Computed values

Ir in place of one Mo atom 4.0 Å below the stepped Mo(321) surface by RPBE on rescaled rev-vdW-DF2 geometries (remark: the same calculation in rev-vdW-DF2 missed its lab check on pure metals) => substitution energy E_sub (Ir on the Mo site, elemental solid reference states) 0.24 eV
first transition state in the aqueous cleavage of the Si-O bond of SiF3-OSn(OH)3 (a cluster model of a silicate of Sn) by HF, 3 further explicit waters, etchant at 1 mol/L, associative path; at this point: Si-F forms and H transfer by ωB97M-V/SMD//B3LYP-D4 => Si–O(leaving group) Wiberg bond index 0.86, charge of the central Si in Knizia's intrinsic atomic orbital scheme 2.05 e, partial charge on the leaving oxygen from intrinsic atomic orbital analysis -1.04 e, WBI of the forming Si–F bond 0.19
Sc2Al intermetallic (P63/mmc, No. 194), randomly placed Al vacancies, 18% of Al sites, equivalent to 5.9 per 100 total lattice sites by LDA on PBEsol geometries (remark: many defects may have changed form on relaxing) => g(E_F), electronic density of states per atom at the Fermi level 1.3 states/(eV atom)
amorphous In-Zn mixed oxide with a molar In-to-Zn ratio of 1:5, O atom (bonded to 4 Zn; 3.66 Å from the defect) at an O vacancy (charge 0; the missing O was bonded to 1 In and 3 Zn; nearest metals Zn at 1.7 Å, Zn at 1.9 Å, Zn at 2.0 Å, In at 2.6 Å and Zn at 3.1 Å) by r2SCAN (remark: such values missed their lab check; a learned potential made the glass; it may ionize in a larger cell; the sign means little, as η is near 1) => ¹⁷O quadrupolar coupling constant C_Q 2.75 MHz, quadrupolar asymmetry parameter η_Q 0.95
wurtzite AlN (P63mc), Mg on Al's site next to interstitial H, charge -1, spin 1/2, about Cs symmetry, nucleus: Al with 4 N at 1.84 to 1.91 Å, 3.9 Å from the atom with the most spin, mean of 2 alike by HSE06 (remark: this charge is never the stable one; the isotropic part lacks core polarization) => smallest-magnitude principal component of A(²⁷Al) 37.9 MHz, intermediate-magnitude principal value of the ²⁷Al hyperfine tensor 38.0 MHz, aluminum-27 A-tensor principal value with the largest magnitude 49.4 MHz
bimolecular gas-phase exchange WH2(O)F2 + SiH4 → WH3(O)F + SiH3F by PW6B95-D3(BJ)//ωB97X-D3(BJ) (remark: not checked against measurements) => enthalpy of reaction at 298 K -30.6 kJ mol⁻¹
C (Fd-3m), Al on C's site next to a vacancy of C, charge -2, spin 1/2, about C2h symmetry, nucleus: C with 4 C at 1.52 to 1.55 Å, 1.52 Å from the atom with the most spin, mean of 4 alike by r2SCAN on HSE06 geometries (remark: in a test radical the isotropic part was over 25% off the all-electron value) => ¹³C Fermi contact term a -6.94 MHz, anisotropic ¹³C HFC A_aniso (A∥ = A_iso + 2A_aniso) 0.48 MHz
gallium(III) nitride, oxygen–fluorine defect pair (O_N–F_i), charge 0, Cs symmetry, local vibrational mode: the 5th highest of 5, shared by the defect's O and F, in a phonon gap by r2SCAN => angle between the c axis and the displacement of the defect F atom 31 degrees
bare (111)-oriented rhodium surface, ordered monolayer of the phosphonic acid C4H11O3P (R-PO(OH)2 → RPO3H* + ½ H2, R = butyl), grafting density 4.02 molecules/nm², 1 per simulation cell by rev-vdW-DF2 (remark: this kind of calculation missed its lab check; such tilts were far too large) => tail tilt angle θ from the surface normal 58 degrees
nitrogen ad-atom on a free-standing GaS sheet one layer thick by HSE06 (remark: the same atoms are lower as another defect; such sites, shapes and spins missed their lab check) => height of the N atom above the outermost atomic plane (q = 0) 0.28 Å, N Bader charge, charge state 0 -1.24 e, spin magnetic moment per supercell, charge state -1 0.0 Bohr magnetons, nearest-neighbour N–S distance in charge state -1 1.58 Å, height of the N atom above the outermost atomic plane (q = -1) 0.54 Å, N Bader charge, charge state -1 -1.50 e
titanium disilicide (Cmcm, No. 63), interstitial helium (He_i), most favorable position, He 5-fold coordinated by Si by r2SCAN => shortest helium-silicon distance 1.98 Å, He offset from the nearest ideal Si position 1.72 Å
polar Pca2₁ HfO2 containing Lu on 6.25% of cation sites together with compensating O-site vacancies on 1.56% of O sites, -2% biaxial strain relative to the polar phase's (001) plane, lowest-energy orientation for this phase, one Hf30Lu2O63 SQS cell by HSE06 on r2SCAN+rVV10 geometries (remark: not checked against measurements) => offset of the highest occupied level from that of the polar Pca2_1 film, aligned at the anions -0.09 eV, conduction band edge relative to that of the polar Pca21 film, with levels aligned at the anions -0.03 eV
amorphous In-Ga mixed oxide with a molar In-to-Ga ratio of 3:1, O atom (bonded to 4 In; 3.45 Å from the defect) at an O vacancy holding one H (charge -1; as H on metal; the missing O was bonded to 4 In; nearest metals In at 2.0 Å, In at 2.3 Å, In at 2.3 Å, In at 2.3 Å and In at 3.6 Å) by r2SCAN (remark: such values missed their lab check; a learned potential made the glass; it may ionize in a larger cell; metals trap two of the electrons, and in HSE06 such forms are almost never as stable as charge +1) => ¹⁷O quadrupolar coupling constant C_Q 2.70 MHz, quadrupolar asymmetry parameter η_Q 0.46
the gas-phase ligand exchange HfH(CH3O)3 + AlH3 → HfH2(CH3O)2 + AlH2(CH3O) by PBE0-D3(BJ)//ωB97X-D3(BJ) (remark: not checked against measurements; the saddle lies below the separated products) => enthalpy of the singlet transition state relative to the separated reactants at 298 K -58.1 kJ mol⁻¹
the gas-phase ligand exchange NbH3Cl2 + BH3 → NbH4Cl + BH2Cl by collision-limit rate theory on PBE0-D3(BJ)//ωB97X-D3(BJ) (remark: not checked against measurements; no saddle was found, and the real rate may be far lower; the pair may be trapped as a complex) => upper-bound log₁₀[k_∞(100 °C)/(cm³ molec⁻¹ s⁻¹)] -23.6, upper-bound log₁₀[k_∞(200 °C)/(cm³ molec⁻¹ s⁻¹)] -20.2, upper-bound log₁₀[k_∞(300 °C)/(cm³ molec⁻¹ s⁻¹)] -18.1, upper-bound log₁₀[k_∞(400 °C)/(cm³ molec⁻¹ s⁻¹)] -16.6
SiH2Cl2 adsorbed on GaAs(100)-(2×2), ending in As-S pairs, coverage 0.78 per nm², intact by RPBE-D3//r2SCAN+rVV10 (remark: not checked against measurements) => adsorption energy, negative when adsorption is favourable -0.50 eV
Si on C's site near the interface of nitrided SiO2 on the polar faces of 4H-SiC, 0.7 Å into the 4H-SiC from interface 1, the Si face, (0001), of 4H-SiC against nitrided SiO2, at a site bonded to 4 Si by r2SCAN (remark: one site in one model; one charge is only metastable; includes a wider rearrangement of the stack; its rebonding leaves an atom further out short of a bond; the same calculation in HSE06 missed its lab check) => thermodynamic transition level ε(+3/+2) relative to the 4H-SiC valence band maximum -1.11 eV
gas-phase reaction In(allyl)Me2 → InMe2 + allyl by a collision-limit estimate on CCSD(T)//PBE0-D3(BJ) (remark: not checked against measurements; the program warned about an electronic state) => log10(k∞,max/s⁻¹) at 300 °C -0.4
monoclinic zirconium dioxide, niobium–strontium defect pair (Nb_Zr–Sr_Zr), most favourable atomic arrangement for each defect charge by r2SCAN (remark: not checked against measurements) => min eig(P_ij), elastic dipole tensor, q = -1, E_F − E_VBM = 0 (positive for expansion) 7.2 eV, P_2 (principal elastic dipole components ordered P_1 ≤ P_2 ≤ P_3, positive = expansive), q = -1, E_F = E_VBM 10.1 eV, largest principal value of the elastic dipole tensor in charge state -1 with the Fermi level at the VBM (positive for lattice expansion) 17.1 eV
cubic BAs (F-43m), Si on As's site next to a vacancy of B, in its lowest form at each charge by HSE06 (remark: not checked against measurements) => variation in defect formation energy with Fermi level at the top of the valence band, charge state -2, isotropic volume change of -1.5% -70 meV, variation in defect formation energy with Fermi level at the top of the valence band, charge state -2, isotropic volume change of +1.5% 54 meV, change in defect formation energy at -2% biaxial strain in the (001) plane, most favorable orientation, charge state -2, Fermi level at the VBM -484 meV, change in defect formation energy at +2% biaxial strain in the (001) plane, most favorable orientation, charge state -2, Fermi level at the VBM -366 meV, E_form(ε = -1%) − E_form(ε = 0), uniaxial σ ∥ [110], q = -2, E_F = E_V, lowest-energy orientation -268 meV, E_form(ε = +1%) − E_form(ε = 0), uniaxial σ ∥ [110], q = -2, E_F = E_V, lowest-energy orientation -134 meV
silicon (P63/mmc, No. 194), hexagonal-diamond structure, in tension along [10-10], other stresses relaxed by r2SCAN (remark: this method missed its lab check) => theoretical tensile strength, taken at the first true-stress peak 21.7 GPa, theoretical strength as a fraction of the modulus of elasticity E 0.119
reconstructed β-Ga2O3(010) without any termination, recoil ejection of O from the surface, highest-lying O (2 O-Ga bonds to the surface) kicked 25° from the outward normal at a random open azimuth, 1.37 nm² in-plane cell, 0 K by PBEsol on r2SCAN geometries (remark: not checked against measurements) => energy to remove a neutral O atom to infinity without relaxation 6.65 eV
amorphous mixed oxide of indium, gallium and zinc in the atomic proportions 4:1:1, O atom (bonded to 2 In and 1 Ga; 3.15 Å from the defect) at an O vacancy (charge 0; the missing O was bonded to 2 In, 1 Ga and 1 Zn; nearest metals Zn at 1.7 Å, Ga at 2.0 Å, In at 2.4 Å, In at 2.6 Å and Ga at 3.2 Å) by HSE06 on r2SCAN geometries (remark: such values missed their lab check; a learned potential made the glass) => ¹⁷O quadrupolar coupling constant C_Q 5.72 MHz
rutile stannic oxide, substitutional molybdenum impurity at the tin site (Mo_Sn), charge +1, spin 1/2, about D2h symmetry, nucleus: Sn with 6 O at 2.06 to 2.11 Å, 3.73 Å from the atom with the most spin, mean of 4 alike by DD-PBE0 on HSE06 geometries (remark: the isotropic part lacks core polarization) => a_iso(¹¹⁹Sn) -135 MHz, anisotropic part (A∥ − a)/2 of the ¹¹⁹Sn hyperfine interaction -5.11 MHz
reaction Co(tmeda)Cl2* → Co(CH3N(CH2)CH2CH2N(CH3)CH3)Cl2* + H* on Si-terminated CoSi2(111) precovered with 8.1 H per nm², 1.49 nm² cell, tmeda: tetramethylethylenediamine by harmonic transition-state theory on rev-vdW-DF2 (remark: this method missed its lab check on clean surfaces' barriers; an adsorbed state may be short-lived; it may split as it lands; the layer has a lower arrangement that the search missed; the barrier may be far too high, as the path may not begin at the reactant's lowest pose; may be too fast, as any rise to the separated fragments isn't counted) => log₁₀ of the forward rate constant k_f (s⁻¹) at 200 °C -9.8, log₁₀ of the forward rate constant k_f (s⁻¹) at 300 °C -5.6, log₁₀ of the forward rate constant k_f (s⁻¹) at 400 °C -2.7
amorphous Ga-Zn mixed oxide with a molar Ga-to-Zn ratio of 5:1, O atom (bonded to 3 Ga; 2.46 Å from the defect) at an O vacancy holding two H (charge 0; as two H on metals; the missing O was bonded to 3 Ga; nearest metals Ga at 1.7 Å, Ga at 1.9 Å, Ga at 2.3 Å, Ga at 3.3 Å and Ga at 3.4 Å) by HSE06 on r2SCAN geometries (remark: such values missed their lab check; a learned potential made the glass) => ¹⁷O quadrupolar coupling constant C_Q 3.67 MHz
3C-SiC (F-43m) containing 1.5×10²¹ cm⁻³ of substitutional Be_C (3.12% of the C sublattice), ordered neutral dopants, r2SCAN lattice parameters of the pristine host, site symmetry -42m, spin-orbit coupling neglected by r2SCAN (remark: not checked against measurements; another form is close in energy, and other methods may prefer it) => host-core-aligned shift of the conduction band minimum (CBM) with doping 0.104 eV, CBM spectral weight 96 %, Be contribution to the conduction band minimum 1.8 %, conduction band edge spin splitting (minority minus majority) 0.048 eV
perovskite phase of LaLuO3, (111) film at 0% biaxial strain, space group Pnma, pseudocubic axes a ≤ b ≤ c by r2SCAN+rVV10 (remark: not checked against measurements; from finite fields, so perhaps 2-3% low) => optical dielectric constant along the a axis 4.33, electronic dielectric constant ε_∞ along b 4.33, ε_∞ along c 4.15
amorphous In-Ga-Zn oxide (In:Ga:Zn = 5:1:3), O atom (bonded to 2 In and 2 Zn at 1.99 to 2.27 Å) (the lower in coupling of 2 such), defect-free, quenched sample 5 by r2SCAN (remark: such values missed their lab check; a learned potential made the glass) => ¹⁷O quadrupolar coupling constant C_Q -1.52 MHz, quadrupolar asymmetry parameter η_Q 0.64
zinc(II) oxide, Pd_i migration, path: the lowest for long-range travel, charge 0 by r2SCAN (remark: a rival form or path lies close; not checked against measurements) => ΔV_m (> 0 if the migration barrier rises under compression) 0.4 Å³, biaxial strain sensitivity of the activation energy for migration, (001) plane, tension positive -7 meV/%, min. dE_m/dε over orientations (uniaxial stress ∥ [100], tensile ε > 0) -7 meV/%, max. dE_m/dε over orientations (uniaxial stress ∥ [100], tensile ε > 0) 3 meV/%
zircon-type hafnium orthosilicate, aluminum–titanium defect pair (Al_Si–Ti_Hf), charge +2, spin 3/2, about C1 symmetry, nucleus: O with 1 Si at 1.63 Å, 1 Hf at 2.27 Å and 1 Ti at 2.30 Å, 4.04 Å from the atom with the most spin by PBEsol on HSE06 geometries => isotropic part of the ¹⁷O hyperfine tensor -17.9 MHz, anisotropic ¹⁷O hyperfine coupling constant b (A∥ = a + 2b) -17.5 MHz, nuclear quadrupole coupling constant of ¹⁷O 3.77 MHz, integrated spin magnetization in the atom's Voronoi volume 0.359 electrons
bare Al(111), band of the rock of CH3 bonded to Si (the highest in wavenumber of 3 such; 3 modes per cell) at the reacting site after the step SiMe3(NMe2) → SiMe3* + NMe2*, 1.1 nm² cell by PBEsol (remark: not checked against measurements; the product may have lower forms) => infrared intensity per cell for polarization perpendicular to the surface 64 km/mol